We ran PBEsol on Ga$_3$V$_2$Ti [Cmmm] (uniaxial strain ∥ [010]: -2.4%) and found that its atomic volume is 13.9 Å³ per atom.